First-principles data

amorphous Ga-Zn mixed oxide with a molar Ga-to-Zn ratio of 1:2, Zn atom (bonded to 4 O; 2.49 Å from the defect) at interstitial H (charge -1; as a hydroxyl; nearest metals Zn at 2.4 Å, Ga at 2.5 Å, Zn at 2.5 Å, Zn at 2.5 Å and Ga at 3.0 Å) by r²SCAN (remark: not checked against measurements; a learned potential made the glass; metals trap two of the electrons, and in HSE06 such forms are almost never as stable as charge +1; without the cell's charged background, about 0.2 eV higher per unit of positive charge; with the core hole its sign may differ) -> Zn 1s XPS binding energy shift (initial-state approximation) referenced to the mean of all Zn sites in the defect-free film -0.09 eV, initial-state Zn 1s core-level shift (CLS) from the same atom's binding energy in the pristine structure 0.12 eV
low-density amorphous structure of InGaZnO4 at 5.53 grams per cubic centimetre, Ga atom (bonded to 4 O; 3.35 Å from the defect) at interstitial H (charge -1; as H on metal; nearest metals Zn at 1.7 Å, In at 1.9 Å, Zn at 3.0 Å, Ga at 3.3 Å and Ga at 3.5 Å) by r²SCAN (remark: not checked against measurements; a learned potential made the glass; usually not the lowest form at this charge; without the cell's charged background, about 0.2 eV higher per unit of positive charge; with the core hole its sign may differ) -> Ga 1s XPS binding energy shift (initial-state approximation) referenced to the mean of all Ga sites in the defect-free film -0.08 eV, initial-state Ga 1s core-level shift (CLS) from the same atom's binding energy in the pristine structure -0.10 eV
reaction Al(iPr-amd)(CH3)2* → Al(iPr-amd)(CH3)* + CH3* on Al/Co-terminated CoAl(110), iPr-amd: N,N'-diisopropylacetamidinate by harmonic transition-state theory on r2SCAN+rVV10//rev-vdW-DF2 (remark: the same calculation in rev-vdW-DF2 missed its lab check on barriers; the slab's lower magnetic state isn't used) -> lg(k_fwd/s⁻¹) at 200 °C 13.0, lg(k_fwd/s⁻¹) at 300 °C 13.1, lg(k_fwd/s⁻¹) at 400 °C 13.1, lg(k_rev/s⁻¹) at 300 °C, site-normalised, unit coverages 3.7, base-10 logarithm of the reactive sticking coefficient at 300 °C 0.0
otherwise H-terminated GaN(0001), reaction CH3* → CH3(g) (desorption of a radical) at a surface Ga atom, three out of four top-layer atoms carry H, as does an Ga next to the site, 1.05 nm² simulation cell by ωB97M-V//r2SCAN+rVV10 (remark: not checked against measurements) -> calculated desorption energy 3.63 eV
dissociation of adsorbed CCCC into 2 adsorbed C2 on Ru(0001) by r2SCAN+rVV10//rev-vdW-DF2 (remark: the same calculation in rev-vdW-DF2 missed its lab check; the barrier may be too low, as DFT didn't follow the whole path) -> energy barrier for the surface reaction from the adsorbed initial state 1.23 eV
reaction of [Ti(OH)4(H2O)2] with C6H9N3O2 in water to give [Ti(C6H8N3O2)(OH)3] and 3 H2O, ligand, in any protonation state: L-histidinate by LC-ωPBE-D3(BJ)/SMD//B3LYP-D4 with no outer waters (remark: not checked against measurements, and ωB97M-V/SMD's mean absolute error on binding constants is 8.1 log units) -> common logarithm of the reaction equilibrium constant at 25 °C 15.6
electron-impact cracking of C2F3Br gas to CFBr⁺ + CF2 + 2e⁻, parent molecule: bromotrifluoroethylene by r2SCAN-D4//ωB97X-D3(BJ) -> thermochemical threshold at 0 K 13.33 eV
wurtzite GaN with 8.33% Li and 8.33% P on the cation sublattice, fully relaxed, single Ga40Li4P4N48 SQS, single domain by r2SCAN+rVV10 (remark: not checked against measurements) -> elastic stiffness C11 317 GPa, elastic stiffness C12 119 GPa, elastic stiffness C13 89 GPa, elastic stiffness C33 322 GPa, elastic stiffness C44 85 GPa
polar orthorhombic HfO2 (space group Pca2_1) with 12.5% of the cations replaced by Al and 12.5% by Nb, stress-free, Hf24Al4Nb4O64 SQS supercell, one configuration by LDA (remark: not checked against measurements) -> lattice parameter a 5.184 angstrom, b-axis length 4.903 angstrom, lattice constant c 4.953 angstrom
gaseous ZnCl(NC4H8), name: chloro(pyrrolidino)zinc by ωB97M-V//ωB97X-D3(BJ) (remark: not checked against measurements) -> vertical ionization energy 8.00 eV, adiabatic IP 7.58 eV, EA (adiabatic) 0.58 eV, VDE (anion) 1.82 eV
gas-phase reaction ScCl3(PH3) → ScCl3 + PH3 by ωB97M(2)//PBE0-D3(BJ) (remark: not checked against measurements) -> bond dissociation energy at 298 K (as an enthalpy) 91.4 kJ/mol
amorphous Ga-Zn mixed oxide with a molar Ga-to-Zn ratio of 2:1, O atom (bonded to 3 Ga and 1 Zn; to 2 Ga and 1 Zn without the defect; 3.29 Å from the defect) at interstitial H (charge -1; as a hydroxyl; nearest metals Ga at 2.4 Å, Zn at 2.4 Å, Ga at 2.7 Å, Ga at 2.9 Å and Ga at 2.9 Å) by LAK on r2SCAN geometries (remark: such values missed their lab check; a learned potential made the glass; metals trap two of the electrons, and in HSE06 such forms are almost never as stable as charge +1; includes a lasting rearrangement of the glass) -> ¹⁷O quadrupolar coupling constant C_Q 2.21 MHz
wurtzite AlN with 16.7% Ga and 16.7% La on the cation sublattice, stress-free, Al32Ga8La8N48 SQS supercell, one configuration by r2SCAN+rVV10 -> average Born effective charge of N perpendicular to the c axis -2.83 e, mean c-axis Born effective charge of N -2.93 e
interstitial F at the metastable form of the Σ5 (310)[001] symmetric tilt grain boundary in θ-CuAl2, areal solute density 1/0.91 nm⁻² by RPBE (remark: not checked against measurements) -> Δ(2γ_int) per solute atom in the Rice-Wang model, solute in the as-cleaved position (negative = embrittling) -0.64 eV
HfSi (Pnma, #62), Si–vacancy pair on the Hf sublattice by r2SCAN + transition-state theory with r2SCAN vibrations (remark: this method missed its lab check on diffusion in compounds; a lower path may exist) -> base-10 logarithm of the a-axis defect diffusivity in cm²/s at 300 °C -35.0
SrTiO3 (perovskite, 8 f.u. cell, 4 Ba in place of Sr), one quasi-random cell, (001) film at +2% biaxial strain, space group Ama2, pseudocubic axes a ≤ b by r2SCAN+rVV10 (remark: not checked against measurements; for one orientation of the dopants; the cell is polar, so this may be a frozen ferroelectric's response; omits the quantum motion that keeps real SrTiO3 non-polar; includes local shifts around the defects) -> point-charge polarization with formal ionic charges 26.9 μC/cm²